{"formula": "diffusion of the pair of substitutional S and a vacancy on Ni sites along the (111) twin boundary in MnP-type NiSi", "xc": "RPBE", "remark": "not checked against measurements", "defect formation energy at the boundary minus that of the same defect in bulk NiSi [eV]": -1.09}